{"formula": "non-crystalline HfO2 with 6.7 surface OH groups per square nanometer", "case": "reaction O-H* + Mo(PhEt)2 → O-Mo(PhEt)(PhEt·H)* (Mo(PhEt)2 = bis(ethylbenzene)molybdenum), surface cell area 1.19 nm², p = 10 Pa", "xc": "transition-state theory on HSE06-D3(BJ)//r2SCAN+rVV10", "remark": "r2SCAN+rVV10 missed its lab check on sticking probabilities; a lower path may exist; crowded by its periodic images; one patch of a glass that a learned potential made; the product can fall back, so it assumes a further step that takes 1 s", "log10 of the net rate per site in s⁻¹, ignoring competing reactions (150 °C)": -10.1, "log10 of the net rate per site in s⁻¹, ignoring competing reactions (250 °C)": -8.5, "log10 of the net rate per site in s⁻¹, ignoring competing reactions (350 °C)": -8.8, "log10 of the net rate per site in s⁻¹, ignoring competing reactions (450 °C)": -9.7}